[r2SCAN meta-GGA] amorphous InGaZnO4, O atom (bonded to 2 In and 1 Zn; 3.98 Å from the defect) at an O vacancy holding one H (charge -1; as H on metal; the missing O was bonded to 3 In and 1 Zn; nearest metals In at 2.1 Å, Zn at 2.3 Å, In at 2.5 Å, In at 2.8 Å and Ga at 3.0 Å) (remark: such values missed their lab check; a learned potential made the glass; it may ionize in a larger cell; metals trap two of the electrons, and in HSE06 such forms are almost never as stable as charge +1; includes a lasting rearrangement of the glass): C_Q(¹⁷O) = 5.23 MHz, asymmetry parameter η of the electric field gradient tensor = 0.32